amorphous In-Zn oxide (In:Zn = 1:3), O atom (bonded to 1 In and 3 Zn at 1.97 to 2.16 Å) (the higher in coupling of 2 such), defect-free, quenched sample 3 / r2SCAN meta-GGA (remark: such values missed their lab check; a learned potential made the glass) / C_Q (e²qQ/h) of ¹⁷O: -1.21 MHz / EFG tensor asymmetry: 0.50
amorphous In-Ga oxide (In:Ga = 1:2), O atom (bonded to 2 Ga; to 1 In and 2 Ga without the defect; 1.58 Å from the defect) at interstitial H (charge +1; as a hydroxyl; nearest metals Ga at 2.3 Å, In at 2.5 Å, Ga at 2.7 Å, Ga at 2.8 Å and In at 3.1 Å) / HSE06 on r2SCAN geometries (remark: such values missed their lab check; a learned potential made the glass) / C_Q (e²qQ/h) of ¹⁷O: -5.75 MHz
amorphous In-Ga-Zn oxide (In:Ga:Zn = 1:1:4), O atom (bonded to 2 Ga and 1 Zn; 2.77 Å from the defect) at an O vacancy (charge +2; the missing O was bonded to 1 Ga and 3 Zn; nearest metals Zn at 2.2 Å, Zn at 2.4 Å, Ga at 2.4 Å, Zn at 2.6 Å and Ga at 3.1 Å) / LAK on r2SCAN geometries (remark: such values missed their lab check; a learned potential made the glass) / C_Q (e²qQ/h) of ¹⁷O: 4.66 MHz
amorphous In-Ga-Zn oxide (In:Ga:Zn = 2:1:3), O atom (bonded to 2 In and 1 Zn; to 2 In and 2 Zn without the defect; 3.78 Å from the defect) at interstitial H (charge +1; as a hydroxyl; nearest metals Zn at 2.3 Å, Zn at 2.4 Å, Ga at 2.5 Å, In at 2.9 Å and In at 2.9 Å) / r2SCAN meta-GGA (remark: such values missed their lab check; a learned potential made the glass) / C_Q (e²qQ/h) of ¹⁷O: 3.51 MHz / EFG tensor asymmetry: 0.21
amorphous indium zinc oxide with an atomic In:Zn ratio of 1:5, O atom (bonded to 1 In and 3 Zn; 3.64 Å from the defect) at an O vacancy (charge +2; the missing O was bonded to 2 In and 2 Zn; nearest metals In at 1.8 Å, Zn at 2.2 Å, Zn at 2.5 Å, In at 2.9 Å and Zn at 3.2 Å) / LAK on r2SCAN geometries (remark: such values missed their lab check; a learned potential made the glass) / C_Q (e²qQ/h) of ¹⁷O: 2.59 MHz
InGaZnO4 (amorphous), O atom (bonded to 3 Ga; 3.10 Å from the defect) at interstitial H (charge -1; as H on metal; nearest metals Ga at 1.8 Å, In at 2.0 Å, Ga at 2.9 Å, In at 2.9 Å and In at 3.0 Å) / r2SCAN meta-GGA (remark: such values missed their lab check; a learned potential made the glass; usually not the lowest form at this charge) / C_Q (e²qQ/h) of ¹⁷O: 3.68 MHz / EFG tensor asymmetry: 0.37
amorphous indium zinc oxide with an atomic In:Zn ratio of 1:1, O atom (bonded to 4 In; 2.89 Å from the defect) at an O vacancy holding two H (charge +2; as one H on metal and a hydroxyl; the missing O was bonded to 4 In; nearest metals In at 2.0 Å, In at 2.1 Å, In at 2.4 Å, In at 2.6 Å and In at 3.5 Å) / HSE06 on r2SCAN geometries (remark: such values missed their lab check; a learned potential made the glass; the sign means little, as η is near 1) / C_Q (e²qQ/h) of ¹⁷O: 1.23 MHz
amorphous In-Ga-Zn-O (In:Ga:Zn = 1:2:1), O atom (of a hydroxyl; neighbours Ga at 1.85 Å (which has 4 O), In at 2.11 Å (6 O); H at 1.003 Å; 1.0 Å from the defect) at interstitial H (charge +1; as a hydroxyl; nearest metals Ga at 2.5 Å, Ga at 2.5 Å, In at 2.6 Å, Ga at 2.9 Å and Ga at 3.3 Å) / HSE06 on r2SCAN geometries (remark: such values missed their lab check; a learned potential made the glass) / C_Q (e²qQ/h) of ¹⁷O: 5.62 MHz / EFG tensor asymmetry: 0.68
amorphous In-Ga-Zn-O (In:Ga:Zn = 2:2:1), O atom (bonded to 1 In, 1 Ga and 1 Zn at 1.78 to 2.16 Å), quenched sample no. 4, free of defects / r2SCAN meta-GGA (remark: such values missed their lab check; a learned potential made the glass) / C_Q (e²qQ/h) of ¹⁷O: -3.42 MHz / EFG tensor asymmetry: 0.81
amorphous In-Ga-Zn-O (In:Ga:Zn = 1:4:1), O atom (bonded to 2 Ga and 1 Zn at 1.84 to 1.95 Å), quenched sample no. 1, free of defects / LAK on r2SCAN geometries (remark: such values missed their lab check; a learned potential made the glass) / C_Q (e²qQ/h) of ¹⁷O: 4.13 MHz
amorphous In-Ga-Zn-O (In:Ga:Zn = 1:3:6), O atom (bonded to 1 Ga and 3 Zn at 1.84 to 2.39 Å), quenched sample no. 1, free of defects / r2SCAN with semicore states (remark: such values missed their lab check; a learned potential made the glass) / C_Q (e²qQ/h) of ¹⁷O: 3.47 MHz
amorphous In-Ga-Zn-O (In:Ga:Zn = 1:3:2), O atom (bonded to 1 Ga and 3 Zn; 1.96 Å from the defect) at an O vacancy holding one H (charge -1; as H on metal; the missing O was bonded to 1 In, 1 Ga and 2 Zn; nearest metals Ga at 1.5 Å, Zn at 1.9 Å, Zn at 2.6 Å, In at 2.7 Å and Ga at 3.6 Å) / HSE06 on r2SCAN geometries (remark: such values missed their lab check; a learned potential made the glass; it may ionize in a larger cell; metals trap two of the electrons, and in HSE06 such forms are almost never as stable as charge +1) / C_Q (e²qQ/h) of ¹⁷O: 3.29 MHz
amorphous indium zinc oxide with an atomic In:Zn ratio of 5:1, O atom (bonded to 4 In; to 3 In without the defect; 2.33 Å from the defect) at an O vacancy holding one H (charge -1; as H on metal; the missing O was bonded to 3 In; nearest metals In at 1.9 Å, In at 2.0 Å, In at 2.4 Å, In at 2.7 Å and Zn at 4.0 Å) / LAK on r2SCAN geometries (remark: such values missed their lab check; a learned potential made the glass; the structure isn't a minimum in HSE06; it may ionize in a larger cell; metals trap two of the electrons, and in HSE06 such forms are almost never as stable as charge +1; the sign means little, as η is near 1) / C_Q (e²qQ/h) of ¹⁷O: 2.37 MHz
amorphous In-Ga-Zn-O (In:Ga:Zn = 3:1:2), O atom (bonded to 2 In and 1 Zn at 1.92 to 2.11 Å), quenched sample no. 5, free of defects / r2SCAN meta-GGA (remark: such values missed their lab check; a learned potential made the glass) / C_Q (e²qQ/h) of ¹⁷O: 5.47 MHz / EFG tensor asymmetry: 0.27
amorphous In-Ga-Zn-O (In:Ga:Zn = 4:2:3), O atom (bonded to 1 In and 2 Ga at 1.83 to 2.15 Å), quenched sample no. 1, free of defects / r2SCAN with semicore states (remark: such values missed their lab check; a learned potential made the glass) / C_Q (e²qQ/h) of ¹⁷O: -2.95 MHz
In2O3 (amorphous), O atom (bonded to 3 In; 2.44 Å from the defect) at an O vacancy holding one H (charge +1; as H on metal; the missing O was bonded to 4 In; nearest metals In at 2.2 Å, In at 2.2 Å, In at 2.4 Å, In at 2.6 Å and In at 3.6 Å) / HSE06 on r2SCAN geometries (remark: such values missed their lab check; a learned potential made the glass; includes a lasting rearrangement of the glass) / C_Q (e²qQ/h) of ¹⁷O: 6.43 MHz
amorphous indium gallium oxide with an atomic In:Ga ratio of 1:5, O atom (bonded to 1 In and 2 Ga at 1.86 to 2.14 Å), quenched sample no. 2, free of defects / r2SCAN with semicore states (remark: such values missed their lab check; a learned potential made the glass; the sign means little, as η is near 1) / C_Q (e²qQ/h) of ¹⁷O: 5.57 MHz
Ga2O3 (amorphous), O atom (bonded to 3 Ga at 1.86 to 1.89 Å) (the 2nd highest in coupling of 3 such), quenched sample no. 1, free of defects / LAK on r2SCAN geometries (remark: such values missed their lab check; a learned potential made the glass) / C_Q (e²qQ/h) of ¹⁷O: 5.53 MHz
amorphous In-Ga-Zn-O (In:Ga:Zn = 10:1:1), O atom (bonded to 2 In and 1 Ga; 3.10 Å from the defect) at an O vacancy holding one H (charge +1; as H on metal; the missing O was bonded to 3 In; nearest metals In at 1.8 Å, In at 2.2 Å, In at 2.3 Å, In at 3.2 Å and In at 3.6 Å) / r2SCAN meta-GGA (remark: such values missed their lab check; a learned potential made the glass) / C_Q (e²qQ/h) of ¹⁷O: 4.59 MHz / EFG tensor asymmetry: 0.68
amorphous indium zinc oxide with an atomic In:Zn ratio of 1:2, O atom (bonded to 2 In and 2 Zn; 3.42 Å from the defect) at interstitial H (charge -1; as a hydroxyl; nearest metals In at 2.6 Å, Zn at 2.7 Å, In at 2.8 Å, Zn at 2.8 Å and Zn at 2.9 Å) / r2SCAN meta-GGA (remark: such values missed their lab check; a learned potential made the glass; metals trap two of the electrons, and in HSE06 such forms are almost never as stable as charge +1; includes a lasting rearrangement of the glass) / C_Q (e²qQ/h) of ¹⁷O: 1.98 MHz / EFG tensor asymmetry: 0.26
amorphous Ga-Zn oxide (Ga:Zn = 1:1), O atom (bonded to 2 Ga and 1 Zn at 1.84 to 1.95 Å) (the higher in coupling of 2 such), defect-free, quenched sample 2 / r2SCAN meta-GGA (remark: such values missed their lab check; a learned potential made the glass) / C_Q (e²qQ/h) of ¹⁷O: 5.87 MHz / EFG tensor asymmetry: 0.06
amorphous indium zinc oxide with an atomic In:Zn ratio of 2:1, O atom (bonded to 4 In; 3.28 Å from the defect) at interstitial H (charge -1; as H on metal; nearest metals In at 1.9 Å, In at 1.9 Å, In at 3.0 Å, In at 3.1 Å and In at 3.4 Å) / r2SCAN meta-GGA (remark: such values missed their lab check; a learned potential made the glass; the structure isn't a minimum in HSE06; usually not the lowest form at this charge) / C_Q (e²qQ/h) of ¹⁷O: 2.66 MHz / EFG tensor asymmetry: 0.59
amorphous gallium zinc oxide with an atomic Ga:Zn ratio of 1:2, O atom (neighbours Ga at 1.81 Å (which has 4 O), Zn at 1.91 Å (4 O), Zn at 1.94 Å (4 O); 3.72 Å from the defect) at an O vacancy holding one H (charge +1; as H on metal; the missing O was bonded to 2 Ga and 1 Zn; nearest metals Ga at 1.7 Å, Zn at 2.9 Å, Ga at 3.0 Å, Zn at 3.4 Å and Zn at 3.4 Å) / HSE06 on r2SCAN geometries (remark: such values missed their lab check; a learned potential made the glass) / C_Q (e²qQ/h) of ¹⁷O: 6.16 MHz / EFG tensor asymmetry: 0.25
amorphous In-Ga-Zn-O (In:Ga:Zn = 1:1:2), O atom (bonded to 1 In, 1 Ga and 1 Zn; 3.19 Å from the defect) at an O vacancy (charge +2; the missing O was bonded to 1 In and 2 Ga; nearest metals In at 2.2 Å, Ga at 3.0 Å, Ga at 3.0 Å, Zn at 3.1 Å and Ga at 3.4 Å) / LAK on r2SCAN geometries (remark: such values missed their lab check; a learned potential made the glass) / C_Q (e²qQ/h) of ¹⁷O: 5.54 MHz